Crystal  Symmetry  Theory  Formation energy [eV/atom]
BiCuTi  #129  r²SCAN  0.1
Ba2FFe2LaO6  #129  r2SCAN+U  -2.9
Hf2ZrTi2Os5Ir5Al5  P4mm  r²SCAN  -0.8
Hf3O12Sc4  #146  r²SCAN  -3.8